[r²SCAN+U] tetragonal lithium nickel dioxide (space group I-4m2, tetragonal): spin-phonon shift at the Brillouin zone centre = 49 1/cm, lowest q = 0 optical vibrational frequency among the two magnetically ordered states = 146 1/cm
[r²SCAN+rVV10] CuMn2P2N5 (space group Cmc21): spin-phonon shift at the Brillouin zone centre = 31 1/cm, lowest q = 0 optical vibrational frequency among the two magnetically ordered states = 78 1/cm